DFT-r2SCAN predicts that rhombohedral GaPtBa₂ [R3m] has a formation energy of -0.71 eV/atom. optB86b-vdW predicts that monoclinic TlGe₃TeI₅ [Pm] has a volume of 35.8 Å³/atom. DFT-HSE06 predicts that Lu3Ta2N5 [R-3m] has a calculated band gap of 0.00 eV. r²SCAN+rVV10 gives rock-salt YTe [Fm-3m] a width of the hyperbolic range of photon energy of 0.00 eV, a chroma C* of 43, a lightness L* of 60, a redness a* of 17, a yellowness b* of 40 and a least plasma energy over polarisations of 5.89 eV. DFT-r2SCAN predicts that Nb6Mo2C7 [P4332] has a density of 7.81 g/cm³, an energy above competing phases of 76 meV/atom, a cohesive energy of 7.36 eV/atom and a states at Fermi level of 0.46 per eV per atom. G0W0@r²SCAN (with r²SCAN's spin-orbit coupling added) predicts that Na2SiTe3 [P-1] has a calculated least direct gap by G0W0 with spin-orbit coupling of 2.26 eV and a calculated excess of the least direct gap over the band gap by G0W0 with spin-orbit coupling of 0.14 eV. DFT-r2SCAN gives tetragonal PtBaSe₂ [P4/mbm] a density of 7.83 g/cm³, an energy above competing phases of 31 meV/atom and a cohesive energy of 4.56 eV/atom. r²SCAN+rVV10 gives CuInSiTe4 [I-4] a net magnetic moment of 0.00 μB/atom.